First-principles data

r2SCAN+rVV10 predicts that the band of the symmetric C-H stretch of CH3 bonded to Al (3 modes per cell) at the reacting site after the step O-SiMe3* + [AlMe2(OiPr)]2 → O-Al2Me3(OiPr)2* + SiMe4 (earlier: SiMe3(NMe2) binds at O-H and loses NMe2 as HNMe2) on (101)-oriented alpha-cristobalite SiO2 with 4.9 Q3 Si-OH surface sites per nm² (1.6 nm² cell) (remark: not checked against measurements; the product may have lower forms) has an infrared intensity per cell for polarization perpendicular to the surface of 9.9 km/mol.